Q: What does a photovoltaic cell's simulation (drift-diffusion, with HSE06's gap and AMSET on r²SCAN's bands) give for Ga9As8N (space group P1)?
A: The cell efficiency in sunlight is 4.2 %, the fill factor in sunlight is 51 %, the short-circuit current per watt in sunlight is 432 mA/W and the open-circuit voltage in sunlight is 0.19 V.

Task: estimate the a photovoltaic cell's simulation (drift-diffusion, with HSE06's gap and AMSET on r²SCAN's bands) result for Ag2BeSnSe4 (space group I-4) (light: sun, lifetime: 1, gap: HSE06, bands: semilocal).
Answer: cell efficiency in sunlight 17.2 %, open-circuit voltage in sunlight 0.74 V, short-circuit current per watt in sunlight 304 mA/W and fill factor in sunlight 77 %

Task: estimate the a photovoltaic cell's simulation (drift-diffusion, with HSE06's gap and AMSET on r²SCAN's bands) result for monoclinic In3Te4I (space group C2) (light: sun, lifetime: 1, gap: HSE06, bands: semilocal).
Answer: cell efficiency in sunlight 18.0 %, open-circuit voltage in sunlight 0.80 V, short-circuit current per watt in sunlight 286 mA/W and fill factor in sunlight 78 %

Q: What does a photovoltaic cell's simulation (drift-diffusion, with HSE06's gap and AMSET on r²SCAN's bands) give for Cu2MgSnS4 (space group I-42m) (light: sun, lifetime: 1, gap: HSE06, bands: semilocal)?
A: The cell efficiency in sunlight is 18.5 %, the open-circuit voltage in sunlight is 0.85 V, the short-circuit current per watt in sunlight is 274 mA/W and the fill factor in sunlight is 80 %.

Q: What does a photovoltaic cell's simulation (drift-diffusion, with G0W0's gap and AMSET on r²SCAN's bands) give for tetragonal MgGaAlSnAs4 (space group I-4) (light: sun, lifetime: 1, gap: G0W0, bands: semilocal)?
A: The cell efficiency in sunlight is 19.0 %, the open-circuit voltage in sunlight is 1.03 V, the short-circuit current per watt in sunlight is 222 mA/W and the fill factor in sunlight is 82 %.

Task: estimate the a photovoltaic cell's simulation (drift-diffusion from r²SCAN+rVV10 and HSE06, with an input set by hand) result for tetragonal AgZn2InSe4 (space group I-4) (light: sun, lifetime: 1, gap: HSE06, bands: semilocal, shift: -0.25) (remark: with an input set by hand).
Answer: cell efficiency in sunlight 15.4 %, open-circuit voltage in sunlight 0.52 V, short-circuit current per watt in sunlight 408 mA/W and fill factor in sunlight 72 %

Q: What does a photovoltaic cell's simulation (drift-diffusion, with G0W0's gap and AMSET on r²SCAN's bands) give for Na3GaAs2 (space group Ibam) (light: sun, lifetime: 1, gap: G0W0, bands: semilocal)?
A: The cell efficiency in sunlight is 15.2 %, the open-circuit voltage in sunlight is 0.91 V, the short-circuit current per watt in sunlight is 213 mA/W and the fill factor in sunlight is 78 %.

Q: What does a photovoltaic cell's simulation (drift-diffusion, with HSE06's gap and AMSET on r²SCAN's bands) give for ZnInPTe (space group Pmn21) (light: sun, lifetime: 1, gap: HSE06, bands: semilocal)?
A: The cell efficiency in sunlight is 19.2 %, the open-circuit voltage in sunlight is 0.90 V, the short-circuit current per watt in sunlight is 266 mA/W and the fill factor in sunlight is 80 %.